Computed values

AsNO (space group Cc) / MACE-MPA-0 (machine-learned potential) / atomic volume: 16.1 Å³ per atom
In3BiS2SeTe3 (space group Imm2) / SOGGA / DOS near E_F (about ±0.4 eV): 0.407 states/eV per atom
Cd2InVAs4 (space group I-4) / PBEsol / DOS near E_F (about ±0.4 eV): 0.295 states/eV per atom
Ta2Nb5Rh (space group I4/mmm), neutral Rh-on-Nb antisite (next to 2 Nb, 2 Rh and 4 Ta), 32-atom cell, from the pure elements / r2SCAN / formation energy: -0.52 eV
Y8C4Bi (space group C2/m), v_C^{0} defect (site 1 of 2), supercell size: 26 atoms, reference: pure elements / PBEsol / formation energy: 0.96 eV
SrB2C2(100) surface (space group P4/mbm), 13.5 Å thick / HSE06 / ionisation energy: 4.33 eV
Co (space group Fm-3m), (111) surface, 8.0 Å film / PBEsol / mean NN distance: 2.391 Å / z_max − z_min of the slab's atomic positions: 5.917 Å / shortest interatomic distance: 2.391 Å
MgCd2S3 (space group P3m1) / PBEsol+D3(BJ) / computed max. energy gap near E_F: 1.360 eV / computed energy gap between occupied and unoccupied states: 1.360 eV
MgAc2O4(100) surface (space group I4/mmm), 7.9 Å thick / SOGGA / EA: 1.54 eV
Nb2WS6 (space group C2/m) / HSE06+D3(BJ) (remark: doubtful: it includes the strain energy of another functional's geometry) / ΔE_f: -1.05 eV atom⁻¹
Na2Li3SbO5 (space group Cm) / HSE06 / ΔE_f: -1.75 eV atom⁻¹
Sn6Ge5Si (space group P3m1), v_Sn^{0} defect (site 6 of 6), 36-atom simulation cell / r2SCAN / DOS near E_F (about ±0.4 eV): 0.192 states/eV per atom
TiNbMo5(100) surface (space group Fmm2), 7.9 Å thick / optPBE-vdW / DOS near E_F (about ±0.2 eV): 1.122 states/eV per atom
SrMg2Rh2 (space group I4/mmm), Pb_Mg defect, 1 in every 10 substituted / HSE06 / DOS near E_F (about ±0.4 eV): 0.295 states/eV per atom
HfRhNi2 (space group P4/mmm), Ir_Rh defect, 1 in every 8 substituted / r2SCAN / cell parameter a: 3.753 Å / length of lattice vector c: 3.838 Å / mean distance between the dopant and its 12 nearest neighbours: 2.673 Å / change in average atomic volume: 0.154 %
MgIrZn2(100) surface (space group I-4m2), 7.5 Å thick / r2SCAN (remark: doubtful) / DOS near E_F (about ±0.2 eV): 0.528 states/eV per atom
bismuth orthoniobate (space group C2/c), Sn_Nb defect, 1 in every 4 substituted / HSE06 (remark: doubtful: it includes the strain energy of another functional's geometry) / substitution energy: 6.48 eV
Sc3RuPd2 (space group P4/mmm), (101) surface, 9.2 Å film / r2SCAN+rVV10 / workfunction: 3.72 eV
MgCoO3(0001) surface (space group R-3), 4.5 Å thick / r2SCAN+rVV10 / net magnetization: 0.20 Bohr magnetons per atom
BaGdO2(11-20) surface (space group R-3m), 7.1 Å thick / r2SCAN / surface energy per unit area: 0.91 J m⁻²
Al3N2As (space group P6_3mc) / HSE06 / DOS near E_F (about ±0.4 eV): 0.065 states/eV per atom
Hg2Zn2OF6 (space group Fd-3m), v_O^{0} defect, supercell size: 44 atoms, reference: pure elements / r2SCAN / formation energy: 2.03 eV
Ti5O2(001) surface (space group C2/c), 10.7 Å thick / LDA / DOS near E_F (about ±0.2 eV): 0.849 states/eV per atom
Hf3ZrC2N2 (space group R3m), B substituting for C (next to 3 Hf and 3 Zr), 1 in 8 / r2SCAN / DOS near E_F (about ±0.4 eV): 0.215 states/eV per atom
Mg2C3 (space group Pnnm), Re substituting for Mg, 6.25% Re / r2SCAN / net spin magnetic moment per cell: 1 Bohr magnetons
strontium oxyorthosilicate (space group P4/ncc), Ir_Sr defect (6-fold site), 1 in every 12 substituted / HSE06 / computed max. energy gap near E_F: 1.928 eV / computed energy gap between occupied and unoccupied states: 1.928 eV / net spin magnetic moment per cell: 1 Bohr magnetons
Pd2Au2Ag3 (space group C2/m), (100) surface, 8.8 Å film / r2SCAN+SOC / DOS near E_F (about ±0.2 eV): 0.266 states/eV per atom
La4Po3Te (space group Pm-3m) / HSE06 / computed band-gap energy: 0.00 eV
Hf4CuGa(101) surface (space group P4/mcc), 6.1 Å thick / BEEF-vdW (remark: doubtful: it includes the strain energy of another functional's geometry) / surface energy per unit area: 1.88 J m⁻²
ScNiSn(110) surface (space group F-43m), 10.8 Å thick / vdW-DF-cx / workfunction: 3.97 eV
RuNi4Al5 (space group P4/mmm), Cd_Al defect (site 3 of 3), 1 in every 20 substituted / r2SCAN / DOS near E_F (about ±0.4 eV): 0.446 states/eV per atom
TaPd5Al (space group P4/mmm), v_Pd^{0} defect (12-fold site), supercell size: 28 atoms, reference: pure elements / r2SCAN / formation energy: 2.14 eV